| Crystal | Symmetry | Case | Theory | Remark | Result |
|---|---|---|---|---|---|
| SnGe | P3m1 | - | PET-OMat-S (machine-learned potential) | - | Hill shear modulus 24.64 GPa; polycrystalline Young's modulus (Hill) 61.79 GPa; C11 74.40 GPa; C12 27.15 GPa; C13 20.68 GPa; C33 91.36 GPa |
| NiZr | P4/mmm, tetragonal | at 7.5 GPa | PBEsol | - | mass density 8.206 g/cc; average nearest-neighbor distance 2.701 angstrom; shortest interatomic distance involving Ni 2.701 angstrom |
| F6GaLiPd | P-31c, trigonal | - | LDA | - | density of states within about 0.4 eV of the Fermi energy 0.558 states/eV per atom |
| AlGaN2 | R-3m, rhombohedral | biaxially strained by -1% in the (0001) plane | LDA | - | cell volume per atom 8.6 A^3/atom |
| CuPt-ordered AsIn2P | - | biaxially strained by +1.5% in the (0001) plane | PET-OMAD-S+D3(BJ) (machine-learned potential) | - | strain energy per atom 4.840 meV per atom; ⟨σ_∥⟩ (tension positive) 1.911 GPa |
| Se2Te3Zn5 | Cm, monoclinic | - | PBEsol | - | enthalpy of formation -0.49 eV/atom |
| Mg3H4O5 | P-3m1 | -2% uniaxial strain along [1-100] | r2SCAN+D3(BJ) | - | strain averaged over the two transverse directions 0.415 % |
| AgAu5 | P2/m, monoclinic | biaxially strained by +1.2% in the (001) plane | PBE | - | cell parameter a 5.124 angstrom; unit-cell parameter b 2.995 angstrom; unit-cell parameter c 7.072 angstrom; mass density 16.72 g/cc; average nearest-neighbor distance 2.898 angstrom; minimum first-shell distance around Ag 2.892 angstrom |
| HfZrS4 | P2/m | - | PBE+D3(BJ) | - | minimum optical phonon frequency ω_min at the Γ point (imaginary modes negative) 64.61 1/cm |
| PtSSe | - | 2D slab | MS2 | doubtful | E_vac − E_CBM 4.74 eV |
| NbW2Mo3C6 | P3m1 | - | LDA (VWN) | - | density of states within about 0.4 eV of the Fermi energy 0.291 states/eV per atom |
| AuPdNi2 | I-4m2 | - | PET-OMat-S (machine-learned potential) | - | Hill shear modulus 32.40 GPa; polycrystalline Young's modulus (Hill) 91.41 GPa; C11 183.7 GPa; C12 177.0 GPa; C13 146.2 GPa; C33 230.0 GPa |